Simulation summary

K2HOBr (P21/m) by r2SCAN+D3(BJ)-ATM => volume 22 Å³ per atom
BaSc4Al5 (P4/mmm) by PET-MAD-S 1.6 (machine-learned potential) => volume 22 Å³ per atom